According to r²SCAN ΔSCF on r²SCAN+rVV10 geometries, a surface Pt atom (bonded to 9 Pt, and to N of the adsorbate; 0.2 Å above the adsorbate-free surface's top heavy atom; one of 2 alike) beside the adsorbed product of the step SiMe3(NMe2) → SiMe3* + NMe2* on Pt(111) (clean surface) (adsorbed at an areal density of 0.94/nm²) (remark: its lab check passed, but had no case like this; the program warned about the relaxation's electronic state; the product may have lower forms) has a Pt 4f7/2 core-level binding energy relative to EF (calibrated against one experimental peak) of 71.34 eV, an EB(Pt 4f7/2) − EB(substrate Pt 4f7/2) of 0.28 eV, an initial-state part of BE(Pt 4f7/2) − BE(substrate Pt 4f7/2) of 0.10 eV and a Pt 4f7/2 core-level shift from the substrate line (final-state part only) of 0.18 eV.